Mo3Si [Pm-3n], Pd impurity, element-rich limits at μi = μi(pure element) or where a vacancy formation energy reaches zero, other compounds neglected | PBEsol on r²SCAN geometries (remark: the same calculation in r2SCAN missed its lab check; this route is in doubt) | equilibrium activation energy for diffusion by the Mo vacancy mechanism, relative to its most stable site (Mo-rich limit) 5.62 eV | activation energy for Mo-vacancy-mediated diffusion at equilibrium under Si-rich conditions, referenced to the most stable site 3.78 eV
MoN [Pnma], Ir impurity, element-rich limits at μi = μi(pure element) or where a vacancy formation energy reaches zero, other compounds neglected | optB86b-vdW on r²SCAN geometries (remark: the same calculation in r2SCAN missed its lab check; the perfect host can distort, which makes this less sure; this route is in doubt) | equilibrium activation energy for diffusion by the Mo vacancy mechanism, relative to its most stable site (Mo-rich limit) 3.56 eV | activation energy for Mo-vacancy-mediated diffusion at equilibrium under N-rich conditions, referenced to the most stable site 2.48 eV
Mo3Al [Pm-3n], dissolved Pt, rich limits set by the pure elements or spontaneous vacancies, ignoring other compounds | RPBE on r²SCAN geometries (remark: the same calculation in r2SCAN missed its lab check; this route is in doubt) | equilibrium activation energy for diffusion by the Mo vacancy mechanism, relative to its most stable site (Mo-rich limit) 5.92 eV | activation energy for Mo-vacancy-mediated diffusion at equilibrium under Al-rich conditions, referenced to the most stable site 5.01 eV
MoC [P-6m2], dissolved Rh, rich limits set by the pure elements or spontaneous vacancies, ignoring other compounds | r2SCAN (remark: this method missed its lab check) | equilibrium activation energy for diffusion by the Mo vacancy mechanism, relative to its most stable site (Mo-rich limit) 8.79 eV | activation energy for Mo-vacancy-mediated diffusion at equilibrium under C-rich conditions, referenced to the most stable site 8.36 eV